Computed values

the reaction CHNH* → CNH* + H* on Si-terminated IrSi(011) (axes b < a < c) by harmonic transition-state theory on r2SCAN+rVV10//rev-vdW-DF2 (remark: the same calculation in rev-vdW-DF2 missed its lab check on barriers) => log10(kf/s⁻¹) at 200 °C 0.8, log10(kf/s⁻¹) at 300 °C 3.0, log10(kf/s⁻¹) at 400 °C 4.5, log10(k_rev/s⁻¹) at 300 °C, per site at unit coverages 6.0